GGA-PBEsol run on ordered Sn₀.₅Si₀.₂₅Ge₀.₂₅O₂ in P1, no. 1 finished: heat of formation = -1.76 eV per atom
PET-MAD-S 1.6 (machine-learned potential) run on W₂MoN₃ in P6̄2m, no. 189 finished: heat of formation = -0.28 eV per atom
PET-MAD-S 1.6 (machine-learned potential) run on cubic K2SnCl6 in Fm-3m finished: heat of formation = -1.73 eV per atom [experiment: formation enthalpy = -1518 kJ/mol (single crystal, 298 K)]
GGA-PBEsol run on In₆P₂As₃Sb in Cm, no. 8 finished: heat of formation = -0.16 eV per atom